First-principles data

formula, symmetry, theory, formation energy from the elements [eV per atom], experimental value
Ba₂SrCl₆, "P6̄, No. 174", r2SCAN+rVV10, -2.98, -
AgBi₃Te₃S₂, "P2₁/m, No. 11", GGA-PBE, -0.24, -
Ra₂WMoO₆, "I4/mmm, No. 139", r2SCAN+U, -2.60, -
hedenbergite (CaFeSi₂O₆), -, r2SCAN+U, -2.93, "formation enthalpy -2839.9 kJ/mol (hedenbergite, 298 K)"
Co₁₉O₂₀, "P1, No. 1", r2SCAN+U, -1.18, -
Ag₂Cu₂O₅, "P4₂/m, No. 84", r2SCAN meta-GGA, -0.34, -
NbMoF₆, "P4/mmm, No. 123", r2SCAN+U, -2.86, -
CaEu3N2, R3m, r2SCAN meta-GGA, -0.90, -